First-principles data

When an O atom (bonded to 2 Ga and 1 Zn; 3.69 Å from the defect) at interstitial H (charge +1; as a hydroxyl; nearest metals Ga at 2.5 Å, Zn at 2.6 Å, Ga at 2.7 Å, In at 2.7 Å and In at 2.8 Å) in amorphous phase of In-Ga-Zn-O with 1:1:2 cation stoichiometry is calculated with DFT (r2SCAN) (remark: such values missed their lab check; a learned potential made the glass; includes a lasting rearrangement of the glass), the ¹⁷O NMR quadrupolar coupling parameter C_Q is 4.52 MHz and the quadrupolar asymmetry parameter η_Q is 0.26.
We ran r2SCAN+rVV10//rev-vdW-DF2 on the elementary step H₂O* → OH* + H* on RuSi(110) (CsCl structure, Ru/Si termination) precovered with 13.4 O nm⁻² (A = 0.97 nm²) (remark: the same calculation in rev-vdW-DF2 missed its lab check on clean surfaces' barriers; the surface itself rearranges; the layer has a lower arrangement that the search missed; the layer rearranges into a higher form than its reference, and a lower one may exist; may include a further rebuilding of the surface) and found that its E_a from the adsorbed reactant is 1.08 eV.
When wurtzite AlN with Ca on 8.33% of the cation sites and Ti on 8.33% of the cation sites ((0001) film at +1% biaxial strain, one quasi-random Al40Ca4Ti4N48 cell, lowest unconstrained path found for polarization reversal in 48 formula units) is calculated with HSE06 on r2SCAN+rVV10 geometries (remark: not checked against measurements), the polarization switching barrier is 66.6 meV per formula unit.
We ran r2SCAN+rVV10 on the removal of one surface atom as GeCl2(g) on Ge(100)-(2×1), with one H on each dimer atom, after adsorbing 4.7 HCl per nm² (1.28 nm² cell) (remark: not checked against measurements; a rebuilt layer, which a real surface needn't reach; an upper bound) and found that its energy of removal at the most favourable site found, using surface ligands where any are needed is 1.07 eV.
We ran HSE06 ΔSCF on r2SCAN geometries on a random atom in amorphous indium-gallium oxide (1:1 In:Ga) (defect-free) (remark: not checked against measurements; a learned potential made the glass) and found that its site-averaged In 3d CLS (16 sites, site BE minus mean In BE in the defect-free film) is -0.11 eV, its E_b(In 3d, lowest of 16 sites) − E_b(In 3d, defect-free film mean) is -0.75 eV, its highest In 3d core-level shift among 16 sites, relative to the mean In 3d binding energy of the defect-free film is 0.51 eV, its dispersion (1 s.d.) of indium 3d core-level shifts among 16 sites is 0.28 eV, its In 3d core-level shift (CLS) averaged over the 5 sites with 5 O as bonded neighbours and referenced to the mean In binding energy in the defect-free film is 0.02 eV and its In 3d core-level shift (CLS) averaged over the 10 sites with 6 O as bonded neighbours and referenced to the mean In binding energy in the defect-free film is -0.15 eV.
When an extra Ru atom in amorphous Sc2O3 (Fermi level at mid-gap) is calculated with DFT (r2SCAN) (remark: not checked against measurements; a learned potential made the glass), the most stable charge state is 2 e.
We ran HISS on a-In-Si-O (In:Si = 14:1) containing an H_i defect (remark: a learned potential made the glass; not checked against measurements; some of its traps are shallow in r2SCAN, and may ionise in a larger cell) and found that its SD over sites of E(OH beside 2 trapped e⁻) − E(hydride) at q = -1 is 0.42 eV.
We ran RPBE on Ag diffusion in bulk bcc Mo (remark: the same calculation in r2SCAN missed its lab check) and found that its diffusion barrier of the Ag_MoV_Mo pair is 1.25 eV.
When a substitutional hydrogen impurity at the nitrogen site (HN) in Si₂CN₄ (#41) (at the 8b Wyckoff position with 1 C nearest neighbours, average distance 1.21 Å) is calculated with DFT (r2SCAN), the unpaired electron number in the q = +2 state is 0.0, the unpaired electron number in the q = 0 state is 0.0, the unpaired electron number in the q = -2 state is 0.0, the unpaired electron number in the q = -3 state is 1 and the μ_H in the PAW sphere at defect charge state q = -3 is 0.00 μB.
When the reaction RhCp(CO)* → Rh(CO)* + (Cp)* on Rh(100) is calculated with harmonic transition-state theory on RPBE//rev-vdW-DF2, the log10 of the reverse rate constant in s⁻¹ at 300 °C, per site at unit coverages is 4.3.
We ran optB86b-vdW on r2SCAN geometries on cadmium diffusion by exchange with a vacancy in WSi₂ (#139) (occupying the Si lattice site, associated with a missing Si atom) (remark: the same calculation in r2SCAN missed its lab check; may not be converged with the cell's size) and found that its activation energy of diffusion at a fixed vacancy concentration is 0.78 eV.
We ran r2SCAN on HSE06 geometries on a substitutional germanium impurity at the yttrium site paired with a hydrogen interstitial (Ge_{Y}–Hᵢ) in cubic Y₂O₃ (#206) (charge -1, spin 1/2, on the Y site with 6 O at a mean 2.28 Å, about C1 symmetry, nucleus: O with 1 Ge at 1.92 Å and 3 Y at 2.23 to 2.39 Å, 1.92 Å from the atom with the most spin) (remark: this charge is never the stable one; in a test radical the isotropic part was over 25% off the all-electron value) and found that its isotropic part of the ¹⁷O hyperfine tensor is -10.5 MHz and its ¹⁷O dipolar hyperfine coupling T (A∥ = a_iso + 2T) is -7.82 MHz.
When an added O atom (bonded to 6 Ti at 2.21 to 2.24 Å; 3.5 Å into the electrode from the electrode's outer plane that the polarization points towards) at O on N's site (3.5 Å into the electrode from the electrode's outer plane that the polarization points towards) in a stack of orthorhombic Hf0.5Zr0.5O2 between TiN(111) electrodes is calculated with r2SCAN ΔSCF (remark: atoms' shifts narrowly missed their lab check; one small model of the interface; the stack's own moments are left out), the O 1s core-electron binding energy (CEBE) from the Fermi level, with one-line calibration to experiment is 531.30 eV.
We ran LAK on r2SCAN geometries on an O atom (bonded to 2 In and 2 Zn; 2.65 Å from the defect) at interstitial H (charge -1; as H on metal; nearest metals Zn at 1.7 Å, Zn at 1.8 Å, Zn at 2.4 Å, Zn at 3.0 Å and Zn at 3.3 Å) in amorphous indium-zinc oxide (1:3 In:Zn) (remark: such values missed their lab check; a learned potential made the glass; it may ionize in a larger cell; usually not the lowest form at this charge) and found that its ¹⁷O NMR quadrupolar coupling parameter C_Q is -2.38 MHz.
We ran harmonic transition-state theory on rev-vdW-DF2 on the reaction CH2C* → CH2* + C* on Al-terminated D023-ZrAl3(110) (remark: this method missed its lab check on barriers) and found that its base-10 logarithm of the forward reaction rate constant in s⁻¹ at 200 °C is -3.5, its base-10 logarithm of the forward reaction rate constant in s⁻¹ at 300 °C is -0.6, its base-10 logarithm of the forward reaction rate constant in s⁻¹ at 400 °C is 1.5 and its log10 of the reverse rate constant in s⁻¹ at 300 °C, per site at unit coverages is 0.0.
When V_Si near the Al₂O₃/4H-SiC(0001) interface (site bound to 4 C in 4H-SiC, 4.0 Å from interface 2, where its (0001̄) carbon face meets Al₂O₃) is calculated with hybrid DFT (HSE06) (remark: one site in one model; the defect moves or rebonds away from this site; includes a wider rearrangement of the stack; involves a charge that breaks a bond of the interface's own; not converged with the cell's size; this method missed its lab check), the vertical (-2 → -3) level relative to the valence band maximum of 4H-SiC is 2.80 eV, the Franck-Condon relaxation energy in charge state -3 after the vertical transition from -2 is 0.39 eV, the vertical (-3 → -2) level relative to the valence band maximum of 4H-SiC is 2.01 eV, the Franck-Condon relaxation energy in charge state -2 after the vertical transition from -3 is 0.41 eV and the total mass-weighted displacement, -2/-3 is 0.9 amu^½ Å.